Calculated properties

MnCoGa [P4/nmm] / DFT (r2SCAN) (remark: the magnetic order is undecided) / maximum on-site magnetic moment 3.51 Bohr magnetons / magnetisation μ$_{0M}$ 0.29 T / magnitude of the spin polarization at the Fermi level 12 % / magnetic energy difference ΔE = E$_{other}$ − E$_{FM}$ (lowest-energy other order) -136 meV per magnetic atom
FeTiTaO$_6$ [P4$_2$nm] / DFT (r2SCAN) / maximum on-site magnetic moment 3.92 Bohr magnetons / magnetisation μ$_{0M}$ 0.00 T / magnetic energy difference ΔE = E$_{other}$ − E$_{FM}$ (lowest-energy other order) -11 meV per magnetic atom
Co$_3$Pb$_5$Si [C2/m] / DFT (r2SCAN) / maximum on-site magnetic moment 1.13 Bohr magnetons / magnetisation μ$_{0M}$ 0.12 T / magnitude of the spin polarization at the Fermi level 85 % / magnetic energy difference ΔE = E$_{other}$ − E$_{FM}$ (lowest-energy other order) 31 meV per magnetic atom
schreibersite (triiron phosphide) / DFT (r2SCAN) / maximum on-site magnetic moment 2.67 Bohr magnetons / magnetisation μ$_{0M}$ 1.79 T / magnitude of the spin polarization at the Fermi level 37 % / magnetic energy difference ΔE = E$_{other}$ − E$_{FM}$ (lowest-energy other order) 49 meV per magnetic atom [experiment: ordered moment = 2.12 μB (Fe3P type, for Fe, Fe(I) site, neutron diffraction), saturation magnetisation = 1.19 T (tetragonal, 293 K)]
Eu$_3$CdO [Pm$\bar{3}$m] / DFT (r2SCAN) / maximum on-site magnetic moment 6.71 Bohr magnetons / magnetisation μ$_{0M}$ 2.06 T / magnitude of the spin polarization at the Fermi level 55 % / magnetic energy difference ΔE = E$_{other}$ − E$_{FM}$ (lowest-energy other order) 23 meV per magnetic atom
MnTi$_2$O$_4$ [I4$_1$/a] / r²SCAN+U (remark: the magnetic order is undecided) / maximum on-site magnetic moment 4.06 Bohr magnetons / magnetisation μ$_{0M}$ 0.43 T / magnetic energy difference ΔE = E$_{other}$ − E$_{FM}$ (lowest-energy other order) -20 meV per magnetic atom
NaV$_2$O$_4$ [C2/c] / DFT (r2SCAN) (remark: the magnetic order is undecided) / maximum on-site magnetic moment 1.15 Bohr magnetons / magnetisation μ$_{0M}$ 0.42 T / magnetic energy difference ΔE = E$_{other}$ − E$_{FM}$ (lowest-energy other order) 0.0 meV per magnetic atom
spinel magnesium manganese(III) oxide [I4$_1$/amd] / DFT (r2SCAN) / maximum on-site magnetic moment 3.24 Bohr magnetons / magnetisation μ$_{0M}$ 0.00 T / magnetic energy difference ΔE = E$_{other}$ − E$_{FM}$ (lowest-energy other order) -70 meV per magnetic atom [experiment: MgMn2O4 (phase not stated): saturation moment per atom = 0.029 μB (4.2 K, approximate)]
Mn$_2$Ni$_5$Si [Pbam] / DFT (r2SCAN) / maximum on-site magnetic moment 3.60 Bohr magnetons / magnetisation μ$_{0M}$ 1.30 T / magnitude of the spin polarization at the Fermi level 16 % / magnetic energy difference ΔE = E$_{other}$ − E$_{FM}$ (lowest-energy other order) 39 meV per magnetic atom
PdV$_2$O$_6$ [P4$_2$/mnm] / r²SCAN+U+rVV10 / maximum on-site magnetic moment 0.77 Bohr magnetons / magnetisation μ$_{0M}$ 0.00 T / magnetic energy difference ΔE = E$_{other}$ − E$_{FM}$ (lowest-energy other order) -21 meV per magnetic atom
Be35TcO36 [Cm] / DFT (r2SCAN) / maximum on-site magnetic moment 0.48 Bohr magnetons / magnetisation μ$_{0M}$ 0.00 T / magnetic energy difference ΔE = E$_{other}$ − E$_{FM}$ (lowest-energy other order) -2 meV per magnetic atom
Gd$_2$NiRh [Pmc2$_1$] / DFT (r2SCAN) (remark: the magnetic order is undecided) / maximum on-site magnetic moment 7.11 Bohr magnetons / magnetisation μ$_{0M}$ 2.01 T / magnitude of the spin polarization at the Fermi level 28 % / magnetic energy difference ΔE = E$_{other}$ − E$_{FM}$ (lowest-energy other order) 4 meV per magnetic atom